InGaAl₂P₄ (Pm), +1.5% uniaxial strain along [010], other dimensions held by r2SCAN meta-GGA => conduction-band effective mass 0.29 m0
GaAlO₃ (Cm), -1.5% uniaxial strain along [001] by DFT (PBEsol) => conduction-band effective mass 0.32 m0
In₂PCl (R3m) by rev-vdW-DF2 => conduction-band effective mass 0.20 m0
KScBr₄ (Cmmm), +1.5% shear strain between [001] and [100] by r2SCAN meta-GGA (remark: doubtful) => conduction-band effective mass 1.83 m0
B₃N₂P (Imm2) by DFT-LDA => conduction-band effective mass 0.29 m0
AgCuBr2 (P3m1) by DFT (PBEsol) => conduction-band effective mass 0.12 m0
sodium bismuth titanate (NaBiTi₂O₆) (P4mm), +1% biaxial strain in the (001) plane by DFT-LDA (remark: doubtful) => conduction-band effective mass 0.78 m0
Pb₄SSe₂Te (C2/m) by DFT (PBE) (remark: doubtful) => conduction-band effective mass 0.12 m0